Computed values

Within LAK on r2SCAN geometries, an O atom (bonded to 1 In, 1 Ga and 2 Zn; 3.07 Å from the defect) at an O vacancy (charge +2; the missing O was bonded to 3 In; nearest metals In at 2.1 Å, In at 2.2 Å, In at 2.2 Å, Zn at 3.0 Å and In at 3.2 Å) in amorphous form of InGaZnO4 (remark: such values missed their lab check; a learned potential made the glass) is found to have a C_Q(¹⁷O) of -1.41 MHz.
Within r2SCAN with semicore states, an O atom (bonded to 2 In, 1 Ga and 1 Zn at 1.84 to 2.44 Å) in non-crystalline In–Ga–Zn oxide with [In]:[Ga]:[Zn] = 5:1:3 (no defects, quench #2) (remark: such values missed their lab check; a learned potential made the glass) is found to have a C_Q(¹⁷O) of -3.97 MHz.
An O atom (bonded to 3 In; 3.93 Å from the defect) at an O vacancy holding two H (charge +2; as one H on metal and a hydroxyl; the missing O was bonded to 4 In; nearest metals In at 2.1 Å, In at 2.5 Å, In at 2.8 Å, In at 2.9 Å and In at 3.5 Å) in amorphous form of In2O3 was studied in LAK on r2SCAN geometries (remark: such values missed their lab check; a learned potential made the glass), where its C_Q(¹⁷O) equals 4.37 MHz.
An O atom (bonded to 1 In and 2 Ga; 2.55 Å from the defect) at interstitial H (charge -1; as H on metal; nearest metals Ga at 1.5 Å, In at 3.0 Å, In at 3.0 Å, Ga at 3.1 Å and Ga at 3.2 Å) in amorphous In-Ga oxide (In:Ga = 1:2) was studied in LAK on r2SCAN geometries (remark: such values missed their lab check; a learned potential made the glass; usually not the lowest form at this charge), where its C_Q(¹⁷O) equals 4.77 MHz.
An O atom (neighbours Zn at 1.89 Å (which has 4 O), Zn at 1.98 Å (3 O), Zn at 2.05 Å (4 O), Zn at 2.27 Å (4 O); 2.54 Å from the defect) at an O vacancy holding two H (charge 0; as two H on metals; the missing O was bonded to 1 In and 3 Zn; nearest metals Zn at 1.8 Å, In at 2.1 Å, Zn at 2.1 Å, Zn at 2.6 Å and Zn at 3.5 Å) in non-crystalline In–Ga–Zn oxide with [In]:[Ga]:[Zn] = 1:1:2 was studied in HSE06 on r2SCAN geometries (remark: such values missed their lab check; a learned potential made the glass), where its C_Q(¹⁷O) equals 1.85 MHz and its EFG tensor asymmetry equals 0.43.
Within LAK on r2SCAN geometries, an O atom (bonded to 2 In and 2 Ga; 3.48 Å from the defect) at an O vacancy holding one H (charge -1; as H on metal; the missing O was bonded to 3 In and 1 Zn; nearest metals In at 2.2 Å, In at 2.2 Å, Zn at 2.3 Å, In at 2.3 Å and Ga at 3.2 Å) in non-crystalline In–Ga–Zn oxide with [In]:[Ga]:[Zn] = 4:2:3 (remark: such values missed their lab check; a learned potential made the glass; it may ionize in a larger cell; metals trap two of the electrons, and in HSE06 such forms are almost never as stable as charge +1) is found to have a C_Q(¹⁷O) of 3.31 MHz.
An O atom (bonded to 1 Ga and 2 Zn at 1.79 to 1.94 Å) (the higher in coupling of 2 such) in non-crystalline In–Ga–Zn oxide with [In]:[Ga]:[Zn] = 1:3:2 (no defects, quench #2) was studied in LAK on r2SCAN geometries (remark: such values missed their lab check; a learned potential made the glass), where its C_Q(¹⁷O) equals 4.12 MHz.
An O atom (neighbours Zn at 1.90 Å (which has 3 O), Ga at 1.93 Å (5 O), In at 2.16 Å (4 O); 2.15 Å from the defect) at an O vacancy (charge +2; the missing O was bonded to 1 In and 3 Zn; nearest metals In at 1.6 Å, Zn at 2.5 Å, Zn at 2.5 Å, Zn at 2.7 Å and Ga at 3.0 Å) in non-crystalline In–Ga–Zn oxide with [In]:[Ga]:[Zn] = 1:1:4 was studied in LAK on r2SCAN geometries (remark: such values missed their lab check; a learned potential made the glass), where its C_Q(¹⁷O) equals 5.48 MHz and its EFG tensor asymmetry equals 0.67.
Within LAK on r2SCAN geometries, an O atom (bonded to 3 Ga; 2.64 Å from the defect) at an O vacancy holding one H (charge -1; as H on metal; the missing O was bonded to 3 Ga; nearest metals Ga at 1.7 Å, Ga at 1.8 Å, Ga at 2.5 Å, Ga at 3.0 Å and Ga at 3.7 Å) in amorphous form of Ga2O3 (remark: such values missed their lab check; a learned potential made the glass; metals trap two of the electrons, and in HSE06 such forms are almost never as stable as charge +1) is found to have a C_Q(¹⁷O) of 6.57 MHz.
Within LAK on r2SCAN geometries, an O atom (bonded to 2 In and 1 Zn at 1.95 to 2.08 Å) in amorphous In-Ga-Zn oxide (In:Ga:Zn = 3:1:2) (defect-free, quenched sample 7) (remark: such values missed their lab check; a learned potential made the glass) is found to have a C_Q(¹⁷O) of 3.07 MHz.
An O atom (bonded to 2 In and 1 Ga; 2.92 Å from the defect) at interstitial H (charge -1; as H on metal; nearest metals In at 1.8 Å, Ga at 2.3 Å, Ga at 2.9 Å, In at 3.0 Å and Ga at 3.2 Å) in amorphous In-Ga oxide (In:Ga = 1:1) was studied in r²SCAN (remark: such values missed their lab check; a learned potential made the glass; usually not the lowest form at this charge), where its C_Q(¹⁷O) equals 4.87 MHz and its EFG tensor asymmetry equals 0.89.
An O atom (bonded to 1 Ga and 2 Zn; 2.60 Å from the defect) at interstitial H (charge -1; as H on metal; nearest metals Ga at 1.6 Å, Zn at 1.9 Å, Zn at 2.6 Å, Ga at 2.7 Å and Ga at 3.1 Å) in non-crystalline In–Ga–Zn oxide with [In]:[Ga]:[Zn] = 1:3:6 was studied in HSE06 on r2SCAN geometries (remark: such values missed their lab check; a learned potential made the glass; usually not the lowest form at this charge), where its C_Q(¹⁷O) equals 3.24 MHz.